Calculated properties

At the a learned potential (on structures that it relaxed and DFT didn't) level, MgLi2SiS4 (Pmn2_1, #31) (ion: Li, by: vacancy, directions: 1) shows a diffusion barrier of lithium vacancies along the easiest route, computed with a machine-learning force field (MLFF) of 0.55 eV.